hexagonal Hf3Fe2CuSn3 intermetallic (No. 189) by DFT (PBEsol) → site magnetic moment (max.) 1.24 μ_B, spontaneous magnetization 0.00 T, absolute value of the spin polarization at EF 0.00 %, min(E_non-FM) − EFM -30 meV per magnetic atom
Fe4CoB3 (Fmm2) by r2SCAN meta-GGA → site magnetic moment (max.) 2.46 μ_B, spontaneous magnetization 1.75 T, absolute value of the spin polarization at EF 29 %, min(E_non-FM) − EFM 63 meV per magnetic atom
tetragonal FeCoAl2 intermetallic (No. 123) by r2SCAN meta-GGA → site magnetic moment (max.) 2.09 μ_B, spontaneous magnetization 0.00 T, absolute value of the spin polarization at EF 0.00 %, min(E_non-FM) − EFM -14.8 meV per magnetic atom
tetragonal CoPd3Zn4 intermetallic (No. 139) by r2SCAN meta-GGA → site magnetic moment (max.) 1.76 μ_B, spontaneous magnetization 0.00 T, absolute value of the spin polarization at EF 0.00 %, min(E_non-FM) − EFM -35 meV per magnetic atom
orthorhombic manganese vanadium oxide (MnV4O5) (No. 63) by r²SCAN+U → site magnetic moment (max.) 4.17 μ_B, spontaneous magnetization 0.00 T, min(E_non-FM) − EFM -292 meV per magnetic atom
Fe6C (C2/m) by r2SCAN meta-GGA → site magnetic moment (max.) 2.54 μ_B, spontaneous magnetization 2.29 T, absolute value of the spin polarization at EF 10 %, min(E_non-FM) − EFM 37 meV per magnetic atom
trigonal manganese cobalt silicide (Mn2CoSi3) (No. 143) by r2SCAN meta-GGA (remark: the magnetic order is undecided) → site magnetic moment (max.) 2.33 μ_B, spontaneous magnetization 0.69 T, absolute value of the spin polarization at EF 63 %, min(E_non-FM) − EFM 2 meV per magnetic atom
monoclinic magnesium chromium arsenide (Mg5CrAs4) (No. 11) by r²SCAN+rVV10 (remark: the magnetic order is undecided) → site magnetic moment (max.) 3.22 μ_B, spontaneous magnetization 0.00 T, absolute value of the spin polarization at EF 0.00 %
monoclinic Mn2GeWO6 (No. 14) by r²SCAN+U → site magnetic moment (max.) 4.17 μ_B, spontaneous magnetization 0.89 T, min(E_non-FM) − EFM -62 meV per magnetic atom
tetragonal zirconium technetium oxide (ZrTcO4) (No. 119) by r2SCAN meta-GGA → site magnetic moment (max.) 1.65 μ_B, spontaneous magnetization 0.00 T, min(E_non-FM) − EFM -59 meV per magnetic atom
triclinic W2FePd intermetallic (No. 2) by r2SCAN meta-GGA → site magnetic moment (max.) 3.29 μ_B, absolute value of the spin polarization at EF 34 %
orthorhombic bismuth titanium oxide (BiTi2O5) (No. 55) by r²SCAN+U+rVV10 → site magnetic moment (max.) 0.62 μ_B, spontaneous magnetization 0.00 T, min(E_non-FM) − EFM -44 meV per magnetic atom